Computed values

We ran DFT-r2SCAN on ceria (CeO2) [Fm-3m] and found that its rms displacement along one axis (O, 0 K) is 5.7 pm, its rms displacement along one axis (O, 300 K) is 7.9 pm, its rms displacement along one axis (Ce, 0 K) is 3.0 pm and its rms displacement along one axis (Ce, 300 K) is 5.8 pm.
When wurtzite-derived BeSiN₂ is calculated with DFT-r2SCAN, the rms displacement along one axis (Be, 0 K) is 5.8 pm, the rms displacement along one axis (Be, 300 K) is 6.5 pm, the rms displacement along one axis (N, 0 K) is 4.6 pm, the rms displacement along one axis (N, 300 K) is 5.3 pm, the rms displacement along one axis (Si, 0 K) is 3.7 pm and the rms displacement along one axis (Si, 300 K) is 4.7 pm.
We ran DFT-r2SCAN on cubic Ba₂InTaO₆ [Fm-3m] and found that its rms displacement along one axis (O, 0 K) is 6.1 pm, its rms displacement along one axis (O, 300 K) is 9.3 pm, its rms displacement along one axis (In, 0 K) is 3.0 pm, its rms displacement along one axis (In, 300 K) is 5.4 pm, its rms displacement along one axis (Ba, 0 K) is 3.6 pm and its rms displacement along one axis (Ba, 300 K) is 8.0 pm.
We ran DFT-r2SCAN on monoclinic SrBiO₃ [P2₁/c] and found that its rms displacement along one axis (O, 0 K) is 6.4 pm, its rms displacement along one axis (O, 300 K) is 10.6 pm, its rms displacement along one axis (Sr, 0 K) is 4.3 pm, its rms displacement along one axis (Sr, 300 K) is 9.4 pm, its rms displacement along one axis (Bi, 0 K) is 2.9 pm and its rms displacement along one axis (Bi, 300 K) is 6.9 pm.
When zinc-blende BeS is calculated with DFT-r2SCAN, the rms displacement along one axis (Be, 0 K) is 6.6 pm, the rms displacement along one axis (Be, 300 K) is 8.6 pm, the rms displacement along one axis (S, 0 K) is 4.6 pm and the rms displacement along one axis (S, 300 K) is 7.2 pm.
We ran DFT-r2SCAN on orthorhombic BaAg₂SnS₄ [I222] and found that its rms displacement along one axis (Ba, 0 K) is 4.4 pm and its rms displacement along one axis (Ba, 300 K) is 12.2 pm.
When monoclinic CuBeGaSe₃ [Cm] is calculated with DFT-r2SCAN, the rms displacement along one axis (Se, 0 K) is 4.1 pm and the rms displacement along one axis (Se, 300 K) is 8.7 pm.
We ran DFT-r2SCAN on rhombohedral AlF₃ and found that its rms displacement along one axis (F, 0 K) is 5.7 pm, its rms displacement along one axis (F, 300 K) is 8.5 pm, its rms displacement along one axis (Al, 0 K) is 4.1 pm and its rms displacement along one axis (Al, 300 K) is 6.1 pm.
We ran DFT-r2SCAN on Zr2N2S [P63/mmc] and found that its rms displacement along one axis (N, 0 K) is 5.1 pm, its rms displacement along one axis (N, 300 K) is 6.7 pm, its rms displacement along one axis (S, 0 K) is 4.7 pm, its rms displacement along one axis (S, 300 K) is 7.0 pm, its rms displacement along one axis (Zr, 0 K) is 3.2 pm and its rms displacement along one axis (Zr, 300 K) is 5.8 pm.
When monoclinic IrAsP [P2₁/c] is calculated with DFT-r2SCAN, the rms displacement along one axis (P, 0 K) is 4.0 pm, the rms displacement along one axis (P, 300 K) is 5.6 pm, the rms displacement along one axis (As, 0 K) is 3.3 pm, the rms displacement along one axis (As, 300 K) is 5.5 pm, the rms displacement along one axis (Ir, 0 K) is 2.5 pm and the rms displacement along one axis (Ir, 300 K) is 4.6 pm.
When AlSb [F-43m] is calculated with DFT-r2SCAN, the rms displacement along one axis (Al, 0 K) is 5.4 pm, the rms displacement along one axis (Al, 300 K) is 10.6 pm, the rms displacement along one axis (Sb, 0 K) is 4.0 pm and the rms displacement along one axis (Sb, 300 K) is 10.0 pm.
When trigonal Te [P3₁21] is calculated with DFT-r2SCAN, the rms displacement along one axis (Te, 0 K) is 4.4 pm and the rms displacement along one axis (Te, 300 K) is 12.6 pm.
We ran DFT-r2SCAN on cubic perovskite BaSnO₃ and found that its rms displacement along one axis (O, 0 K) is 6.1 pm, its rms displacement along one axis (O, 300 K) is 9.2 pm, its rms displacement along one axis (Sn, 0 K) is 2.8 pm, its rms displacement along one axis (Sn, 300 K) is 5.0 pm, its rms displacement along one axis (Ba, 0 K) is 3.5 pm and its rms displacement along one axis (Ba, 300 K) is 7.3 pm.
When orthorhombic MgHf₂O₅ [Cmcm] is calculated with DFT-r2SCAN, the rms displacement along one axis (O, 0 K) is 5.5 pm, the rms displacement along one axis (O, 300 K) is 8.1 pm, the rms displacement along one axis (Mg, 0 K) is 5.1 pm, the rms displacement along one axis (Mg, 300 K) is 7.7 pm, the rms displacement along one axis (Hf, 0 K) is 2.7 pm and the rms displacement along one axis (Hf, 300 K) is 5.7 pm.
We ran DFT-r2SCAN on monoclinic Sr₃Al₂As₄ [C2/c] and found that its rms displacement along one axis (Al, 0 K) is 5.2 pm, its rms displacement along one axis (Al, 300 K) is 9.1 pm, its rms displacement along one axis (As, 0 K) is 4.3 pm, its rms displacement along one axis (As, 300 K) is 9.2 pm, its rms displacement along one axis (Sr, 0 K) is 4.6 pm and its rms displacement along one axis (Sr, 300 K) is 10.7 pm.
We ran DFT-r2SCAN on orthorhombic Sc₂TiO₅ [Cmc2₁] and found that its rms displacement along one axis (O, 0 K) is 5.6 pm, its rms displacement along one axis (O, 300 K) is 8.0 pm, its rms displacement along one axis (Sc, 0 K) is 3.9 pm, its rms displacement along one axis (Sc, 300 K) is 6.3 pm, its rms displacement along one axis (Ti, 0 K) is 3.8 pm and its rms displacement along one axis (Ti, 300 K) is 6.2 pm.
When monoclinic TiS₃ [P2₁/m] is calculated with DFT-r2SCAN, the rms displacement along one axis (S, 0 K) is 5.2 pm, the rms displacement along one axis (S, 300 K) is 9.6 pm, the rms displacement along one axis (Ti, 0 K) is 4.2 pm and the rms displacement along one axis (Ti, 300 K) is 7.9 pm.
When MgCdTeSe [R3m] is calculated with DFT-r2SCAN, the rms displacement along one axis (Te, 0 K) is 4.3 pm and the rms displacement along one axis (Te, 300 K) is 14.0 pm.
When Ba3MgNb2O9 [P-3m1] is calculated with DFT-r2SCAN, the rms displacement along one axis (Ba, 0 K) is 3.5 pm and the rms displacement along one axis (Ba, 300 K) is 7.6 pm.
When monoclinic Zn₃V₂O₈ [C2/c] is calculated with DFT-r2SCAN, the rms displacement along one axis (O, 0 K) is 6.0 pm, the rms displacement along one axis (O, 300 K) is 10.2 pm, the rms displacement along one axis (V, 0 K) is 3.9 pm, the rms displacement along one axis (V, 300 K) is 7.8 pm, the rms displacement along one axis (Zn, 0 K) is 4.4 pm and the rms displacement along one axis (Zn, 300 K) is 9.5 pm.
When PbTi2O5 [Pmmn] is calculated with DFT-r2SCAN, the rms displacement along one axis (O, 0 K) is 6.1 pm, the rms displacement along one axis (O, 300 K) is 10.1 pm, the rms displacement along one axis (Ti, 0 K) is 3.9 pm, the rms displacement along one axis (Ti, 300 K) is 7.7 pm, the rms displacement along one axis (Pb, 0 K) is 3.7 pm and the rms displacement along one axis (Pb, 300 K) is 10.7 pm.
We ran DFT-r2SCAN on AgCu2PS4 [Pmn21] and found that its rms displacement along one axis (P, 0 K) is 4.6 pm, its rms displacement along one axis (P, 300 K) is 8.3 pm, its rms displacement along one axis (S, 0 K) is 5.1 pm, its rms displacement along one axis (S, 300 K) is 9.9 pm, its rms displacement along one axis (Cu, 0 K) is 5.4 pm and its rms displacement along one axis (Cu, 300 K) is 12.7 pm.
We ran DFT-r2SCAN on wolframite InTaO₄ and found that its rms displacement along one axis (O, 0 K) is 5.4 pm, its rms displacement along one axis (O, 300 K) is 7.8 pm, its rms displacement along one axis (In, 0 K) is 3.2 pm, its rms displacement along one axis (In, 300 K) is 6.6 pm, its rms displacement along one axis (Ta, 0 K) is 2.7 pm and its rms displacement along one axis (Ta, 300 K) is 6.1 pm.
When orthorhombic InAlN₂ [Pna2₁] is calculated with DFT-r2SCAN, the rms displacement along one axis (N, 0 K) is 5.0 pm, the rms displacement along one axis (N, 300 K) is 6.5 pm, the rms displacement along one axis (Al, 0 K) is 4.2 pm, the rms displacement along one axis (Al, 300 K) is 5.9 pm, the rms displacement along one axis (In, 0 K) is 3.3 pm and the rms displacement along one axis (In, 300 K) is 6.4 pm.
When chalcopyrite InGaAs₂ is calculated with DFT-r2SCAN, the rms displacement along one axis (Ga, 0 K) is 4.4 pm, the rms displacement along one axis (Ga, 300 K) is 9.8 pm, the rms displacement along one axis (As, 0 K) is 4.1 pm, the rms displacement along one axis (As, 300 K) is 9.3 pm, the rms displacement along one axis (In, 0 K) is 4.1 pm and the rms displacement along one axis (In, 300 K) is 10.5 pm.
We ran DFT-r2SCAN on tetragonal BaSr₂PbF₈ [I4/mmm] and found that its rms displacement along one axis (F, 0 K) is 6.7 pm, its rms displacement along one axis (F, 300 K) is 11.4 pm, its rms displacement along one axis (Sr, 0 K) is 4.0 pm, its rms displacement along one axis (Sr, 300 K) is 8.8 pm, its rms displacement along one axis (Ba, 0 K) is 3.6 pm and its rms displacement along one axis (Ba, 300 K) is 8.8 pm.
When C [Fd-3m] is calculated with DFT-r2SCAN, the rms displacement along one axis (C, 0 K) is 4.0 pm and the rms displacement along one axis (C, 300 K) is 4.2 pm.
When CuAu-ordered InGaP2 [P-4m2] is calculated with DFT-r2SCAN, the rms displacement along one axis (P, 0 K) is 4.8 pm, the rms displacement along one axis (P, 300 K) is 8.6 pm, the rms displacement along one axis (Ga, 0 K) is 4.3 pm, the rms displacement along one axis (Ga, 300 K) is 9.0 pm, the rms displacement along one axis (In, 0 K) is 3.9 pm and the rms displacement along one axis (In, 300 K) is 9.3 pm.
When 9R perovskite BaSiO₃ is calculated with DFT-r2SCAN, the rms displacement along one axis (O, 0 K) is 5.2 pm, the rms displacement along one axis (O, 300 K) is 7.0 pm, the rms displacement along one axis (Si, 0 K) is 4.1 pm, the rms displacement along one axis (Si, 300 K) is 5.9 pm, the rms displacement along one axis (Ba, 0 K) is 3.3 pm and the rms displacement along one axis (Ba, 300 K) is 6.7 pm.
When orthorhombic BaCuScS₃ [Cmcm] is calculated with DFT-r2SCAN, the rms displacement along one axis (S, 0 K) is 5.0 pm, the rms displacement along one axis (S, 300 K) is 8.7 pm, the rms displacement along one axis (Sc, 0 K) is 4.7 pm, the rms displacement along one axis (Sc, 300 K) is 8.6 pm, the rms displacement along one axis (Cu, 0 K) is 5.0 pm and the rms displacement along one axis (Cu, 300 K) is 10.7 pm.
We ran DFT-r2SCAN on tetragonal Ag₂BeGeS₄ [I-4] and found that its rms displacement along one axis (Ag, 0 K) is 5.4 pm and its rms displacement along one axis (Ag, 300 K) is 16.0 pm.
When orthorhombic BaCu₂Te₂ [Pnma] is calculated with DFT-r2SCAN, the rms displacement along one axis (Cu, 0 K) is 5.5 pm, the rms displacement along one axis (Cu, 300 K) is 13.9 pm, the rms displacement along one axis (Te, 0 K) is 3.9 pm, the rms displacement along one axis (Te, 300 K) is 10.1 pm, the rms displacement along one axis (Ba, 0 K) is 4.1 pm and the rms displacement along one axis (Ba, 300 K) is 10.7 pm.